- rhombohedral PbCSi₆ [R3m, rhombohedral]: PBEsol electronic DOS in a window of about ±0.4 eV centered on the Fermi energy 0.233 states/eV per atom